Simulation summary

| Compound | Symmetry | Functional | Bulk modulus [GPa] |
|---|---|---|---|
| PdPt$_{2}$La$_{3}$Mg$_{3}$ | P$\bar{6}$2m, #189 | PET-MAD-S 1.6 (machine-learned potential) | 61 |
| Zn$_{3}$Cd$_{3}$S$_{4}$Se$_{2}$ | C2, #5 | Stillinger-Weber (force field) | 69 |
| RuOs$_{4}$CrV$_{6}$ | Imm2, #44 | r2SCAN | 295 |
| chalcopyrite ZnGeAs2 | I-42d | LDA | 70 |
| Al$_{4}$Co$_{8}$ScZr$_{3}$ | Pm$\bar{3}$m, #221 | r2SCAN | 149 |
| Si$_{2}$SO$_{3}$ | C2, #5 | PBEsol | 29 |
| ordered HgSe$_{0.25}$S$_{0.75}$ | Cm, #8 | r2SCAN | 55 |
| AgNa$_{4}$Cl$_{5}$ | R$\bar{3}$m, #166 | PBEsol | 30 |
| CuNa$_{2}$As | Cmcm, #63 | SOGGA | 34 |
| CdSbO3 | R3 | PBEsol | 118 |
| Al$_{4}$Cu$_{6}$NiCo | C2/m, #12 | EAM (force field) | 83 |
| MoPb3O8 | Immm | SevenNet-l3i5 (machine-learned potential) | 88 |
| La$_{8}$SbAs$_{4}$S$_{3}$ | R$\bar{3}$m, #166 | MACE-MPA-0 (machine-learned potential) | 67 |
| MnTlLi$_{2}$Br$_{6}$ | P$\bar{1}$, #2 | PET-OMat-S (machine-learned potential) | 13 |
| In$_{3}$PAs$_{2}$ | Imm2, #44 | PBEsol | 59 |
| Pt$_{2}$Zr$_{2}$SiGe | Pmn2$_{1}$, #31 | PET-OMat-S (machine-learned potential) | 172 |
| Cr2Rh3 | I4/mmm | PET-OMat-S (machine-learned potential) | 185 |
| TiTa5Pt2 | P-4m2 | PET-OMat-S (machine-learned potential) | 199 |
| Al$_{7}$BSb$_{8}$ | Imm2, #44 | PET-OMat-S (machine-learned potential) | 47 |
| Ta4V3C7 | R-3m | PET-OMat-S (machine-learned potential) | 294 |
| Al$_{4}$Ni$_{2}$TaTi | Pmm2, #25 | r2SCAN | 150 |
| Hf3Ta4C7 | R-3m | MACE-MPA-0 (machine-learned potential) | 336 |
| AuCs$_{5}$As$_{2}$ | R$\bar{3}$m, #166 | r2SCAN | 17 |
| Sn$_{4}$Zn$_{2}$Sr$_{3}$ | C2/m, #12 | PET-MAD-S 1.6 (machine-learned potential) | 36 |
| ZnGePAs | Cc, #9 | PBEsol | 76 |
| Cu$_{2}$Au$_{3}$ | Fmmm, #69 | r2SCAN | 154 |
| CaPdAuAg | I-4m2 | PBEsol | 99 |
| CdCu$_{2}$SiS$_{2}$Te$_{2}$ | Fmm2, #42 | PET-OMat-S (machine-learned potential) | 55 |
| InSbTe$_{2}$ | R3m, #160 | PET-OMat-S (machine-learned potential) | 18 |
| Mg$_{6}$Te$_{5}$Se | C2/m, #12 | PET-OMat-S (machine-learned potential) | 49 |
| V$_{3}$Ti$_{4}$C$_{3}$N$_{4}$ | R3m, #160 | MACE-MPA-0 (machine-learned potential) | 284 |
| Ba4Ru4As3P | I4mm | PBEsol | 32 |